Calculated properties

formula  symmetry  system  theory  result
Mg<sub>5</sub>Zn<sub>4</sub>  #12  -  r2SCAN meta-GGA  imaginary part of the interband dielectric function at 0.5 eV 127; imaginary part of the interband dielectric function at 0.75 eV 70; imaginary part of the interband dielectric function at 1 eV 45; imaginary part of the interband dielectric function at 1.25 eV 34; imaginary part of the interband dielectric function at 1.5 eV 32; imaginary part of the interband dielectric function at 2 eV 22
Ru<sub>3</sub>AlGe<sub>2</sub>  #65  -  r2SCAN meta-GGA  imaginary part of the interband dielectric function at 3 eV 16; imaginary part of the interband dielectric function at 5 eV 6.9
Y<sub>6</sub>CrSb<sub>2</sub>  #189  -  r²SCAN+rVV10  Y 4d PDOS at E<sub>F</sub> (states/eV/Y atom) 0.64; Cr 3d PDOS at E<sub>F</sub> (states/eV/Cr atom) 0.32; Sb 5s PDOS at E<sub>F</sub> (states/eV/Sb atom) 0.006; Sb 5p PDOS at E<sub>F</sub> (states/eV/Sb atom) 0.063
BaRh<sub>2</sub>Sn<sub>2</sub>  #14  119Sn Mössbauer spectrum  r2SCAN meta-GGA  site-averaged isomer shift δ<sub>IS</sub> (CaSnO<sub>3</sub> or SnO<sub>2</sub> reference) 1.85 mm/s